Calculated properties

| formula | space group | case | method | distance between the W-C neighbours that the load stretches most (at 0% tensile strain) [Å] | distance between the W-C neighbours that the load stretches most (at 1% tensile strain) [Å] | distance between the W-C neighbours that the load stretches most (at 2.5% tensile strain) [Å] | distance between the W-C neighbours that the load stretches most (at 5% tensile strain) [Å] | distance between the W-C neighbours that the load stretches most (at 7.5% tensile strain) [Å] | distance between the W-C neighbours that the load stretches most (at 10% tensile strain) [Å] |
|---|---|---|---|---|---|---|---|---|---|
| hexagonal WC | P-6m2, #187 | WC-type structure, in tension along [0001], other stresses relaxed | r²SCAN | 2.199 | 2.206 | 2.217 | 2.236 | 2.255 | 2.275 |